First-principles data

compound  symmetry  method  result
CaPdO3  P21/m  r²SCAN  electron mass (along b) 1.7 m_e; electron mass (at 8° from the normal to the ab plane) 3.0 m_e; electron mass (at 8° from a) 5.5 m_e
tetragonal Zn2VO(PO4)2  I4cm, tetragonal  r2SCAN+U  electron density of states mass 20 m_e; effective density of conduction states at 300 K 2.3e+21 per cm³; distance to the next conduction band of its spin 0.00 eV; hole density of states mass 31 m_e; effective density of valence states at 300 K 4.3e+21 per cm³; distance to the next valence band of its spin 1.20 eV